Computed values

| compound | symmetry | system | functional | surface energy [J/m2] | expt. |
|---|---|---|---|---|---|
| B₃Co₂NiTaW₂ | P2₁/c, no. 14 | (012) facet, NM calculation | DFT-r2SCAN | 3.55 | - |
| Mo | - | (100) facet | DFT-r2SCAN | 3.37 | Mo (Im-3m): mean surface energy 1.96 J/m² (at melting point) |